Q: What does LDA on r2SCAN+rVV10 geometries give for a RhAl(110)/FE-Hf<sub>0.5</sub>Zr<sub>0.5</sub>O<sub>2</sub>(001) (Pca2_1)/RhAl(110) junction at zero bias (short circuit) (8 cation planes thick, ordered alloy, CsCl-type RhAl strained to fit the film, abrupt single-domain model, polarization counted from cubic fluorite, polarized from bottom to top, with one O moved from the film's outermost layer into the electrode at the top interface, one per 79 Å², neutral cell) (remark: not checked against measurements; an electrode reconstructed; the defect is spread over several sites; an unfinished lab check has two electrodes in the wrong order)?
A: The total-energy change for uptake of that oxygen atom by the electrode is 2.73 eV.

Q: What does PBEsol with a finer k-mesh on r2SCAN+rVV10 geometries give for a metal-ferroelectric-metal stack of (001)-oriented Pca2_1 Hf<sub>0.5</sub>Zr<sub>0.5</sub>O<sub>2</sub> and Si-terminated WSi<sub>2</sub>(001) at zero bias (8 cation planes thick, ordered alloy, tetragonal WSi2 strained to fit the film, abrupt single-domain model, polarization counted from cubic fluorite, polarized from bottom to top, with one O moved from the film's outermost layer into the electrode at the bottom interface, one per 53 Å², neutral cell) (remark: not checked against measurements; an unfinished lab check has two electrodes in the wrong order)?
A: The total-energy change for uptake of that oxygen atom by the electrode is 3.46 eV.

Task: estimate the spin-polarized r2SCAN+rVV10 on geometries relaxed without spin result for a short-circuited RuO<sub>2</sub>(100)/Hf<sub>0.5</sub>Zr<sub>0.5</sub>O<sub>2</sub>(001)/RuO<sub>2</sub>(100) capacitor with a polar Pca2_1 film and O-terminated electrodes (8 cation planes thick, ordered alloy, rutile RuO2 strained to fit the film, abrupt single-domain model, polarization counted from cubic fluorite, polarized from bottom to top, with one O moved from the film's outermost layer into the electrode at the top interface, one per 79 Å², neutral cell) (remark: not checked against measurements; an energy is sensitive to spin; the moved atom left the layer that it was put in; the defect is spread over several sites; an unfinished lab check has two electrodes in the wrong order; the film became distorted at an interface).
Answer: total-energy change for uptake of that oxygen atom by the electrode 4.79 eV

Task: estimate the LDA on r2SCAN+rVV10 geometries result for a RuAl(110)/FE-Hf<sub>0.5</sub>Zr<sub>0.5</sub>O<sub>2</sub>(001) (Pca2_1)/RuAl(110) junction at zero bias (short circuit) (8 cation planes thick, ordered alloy, CsCl-type RuAl strained to fit the film, abrupt single-domain model, polarization counted from cubic fluorite, polarized from bottom to top, with one O moved from the film's outermost layer into the electrode at the bottom interface, one per 79 Å², neutral cell) (remark: not checked against measurements; an unfinished lab check has two electrodes in the wrong order).
Answer: total-energy change for uptake of that oxygen atom by the electrode 2.25 eV